First-principles data

Ru3IrNiAl5 in P4mm was studied in HSE06, where its density of states within about 0.2 eV of the Fermi energy equals 0.266 states/eV per atom. Within r²SCAN, Nb3Si2 in No. 127 is found to have a lattice parameter a of 6.730 angstrom, a lattice parameter c of 3.506 angstrom, a calculated density of 7.005 g/cm3 and an average nearest-neighbor distance of 2.536 angstrom. Within HSEsol, Sc4RuCo2Zn in No. 166 is found to have a density of states within about 0.2 eV of the Fermi energy of 0.400 states/eV per atom. PbAs2O6 in P-31m was studied in rSCAN, where its electron effective mass m* equals 0.37 m₀. Within r2SCAN+rVV10, carbon diselenide in No. 62 is found to have an electron effective mass m* of 1.40 m₀. AuSO4 in I-4 was studied in PBEsol+D3 (remark: doubtful: it includes the strain energy of another functional's geometry), where its enthalpy of formation equals -0.80 eV per atom. Zr2Ti2Zn in Cmmm (on the lattice of Zr2Ti2Ag) was studied in optB88-vdW, where its density of states within about 0.2 eV of the Fermi energy equals 1.295 states/eV per atom. CdBiAsO5 in No. 2 ((001) biaxial strain, ε = -1.5%) was studied in r²SCAN, where its calculated E_g (direct) equals 3.788 eV.